RuIr2NbO8 in Imm2 ([100]–[010] shear strain: +4.5%) was studied in RPBE, where its DOS within ~0.4 eV of EF equals 0.411 states/eV per atom.
Ti4S2Se3Te3 in P3m1 (fixed Mo4S2Se3Te3 cell) was studied in LDA (remark: doubtful), where its DOS within ~0.4 eV of EF equals 0.708 states/eV per atom.
MnTi2O4 spinel (uniaxially strained by +1% along [110]) was studied in PBEsol, where its DOS within ~0.4 eV of EF equals 0.534 states/eV per atom, its spin polarization near the Fermi level equals -31.46 %, its maximum atom-resolved spin moment equals 3.598 Bohr magnetons, its strain energy per atom equals 0.487 meV atom⁻¹ and its uniaxial stress (+ tensile, − compressive) equals 1.454 GPa.
Within LAK, WMoTe4 in P21/m is found to have a DOS within ~0.4 eV of EF of 0.262 states/eV per atom.
Within PBEsol, WMo3Ru12 in Pmm2 (-1% uniaxial strain along [001]) is found to have a DOS within ~0.4 eV of EF of 0.949 states/eV per atom and a uniaxial stress (+ tensile, − compressive) of -4.462 GPa.
Within PBE, Mo2Ti2S7Se in P3m1 is found to have a DOS within ~0.4 eV of EF of 0.259 states/eV per atom.
Within r²SCAN, InVSe4 in P21/c (spins alternating (001) planes) is found to have a DOS within ~0.4 eV of EF of 0.476 states/eV per atom and a maximum atom-resolved spin moment of 1.762 Bohr magnetons.
Within revPBE+D3(BJ), Cd4InGaO6 in P2/m is found to have a DOS within ~0.4 eV of EF of 0.161 states/eV per atom.
Mn3CoNi8 in P4/mmm (+3.38% shear strain between [001] and [100]) was studied in LDA, where its DOS within ~0.4 eV of EF equals 1.199 states/eV per atom, its spin polarization near the Fermi level equals 30.58 %, its maximum atom-resolved spin moment equals 2.692 Bohr magnetons, its strain energy per atom equals 5.690 meV atom⁻¹ and its σ_shear equals 5.321 GPa.
Within PBE, WMo5N6 in C2/m ([100]–[001] shear strain: +3.38%) is found to have a DOS within ~0.4 eV of EF of 0.485 states/eV per atom, a strain energy per atom of 9.540 meV atom⁻¹ and a σ_shear of 8.958 GPa.
Ti3VO8 in Cmmm ((100) biaxial strain, ε = +2.4%) was studied in PBEsol (remark: doubtful: the average over energy may be far from the value at the Fermi level itself, and can even change the other way), where its DOS within ~0.4 eV of EF equals 0.291 states/eV per atom and its spin polarization near the Fermi level equals 85.60 %.
Within PBE+D3(BJ), Mg6O4SeS in P-3m1 is found to have a DOS within ~0.4 eV of EF of 0.044 states/eV per atom.
Within r²SCAN, Nb4C3Si in P63/mmc is found to have a DOS within ~0.4 eV of EF of 0.385 states/eV per atom.
sigma-phase Ta2Al was studied in PBEsol, where its DOS within ~0.4 eV of EF equals 0.643 states/eV per atom.
Mo3Al8 in C2/m was studied in r²SCAN, where its DOS within ~0.4 eV of EF equals 0.163 states/eV per atom.
TlSbSTe in Pmm2 was studied in LDA (remark: doubtful), where its DOS within ~0.4 eV of EF equals 0.495 states/eV per atom.